2D heterojunction of monolayer HfSe₂ and polar α-In₂Se₃-structured monolayer In₂S₃, 1×1 on 1×1 supercell, polar layer strained to match, polarization pointing away from HfSe₂, which sits on the sixfold-coordinated side
functional: HSE06-D3(BJ) on r2SCAN+rVV10 geometries
remark: not checked against measurements
electrostatic potential step ΔV (upper minus lower vacuum): -1.692 V

1L H-WTe₂ on polar 1L Ga₂S₃ (α-In₂Se₃ type), 1×1 on 1×1 cells, the polar layer strained to fit, the polar layer's dipole away from H-WTe2, which lies on its sixfold side
functional: rev-vdW-DF2
remark: not checked against measurements; rough, as the gap is nearly or fully closed
electrostatic potential step ΔV (upper minus lower vacuum): -1.177 V

2D heterojunction of monolayer SnS₂ and polar α-In₂Se₃-structured monolayer Al₂Se₃, cells: 1×1 on 1×1, polar layer: strained to match, dipole toward SnS₂, fourfold side at the interface
functional: HSE06-D3(BJ) on r2SCAN+rVV10 geometries
remark: not checked against measurements; rough, as the gap is nearly or fully closed
electrostatic potential step ΔV (upper minus lower vacuum): 1.937 V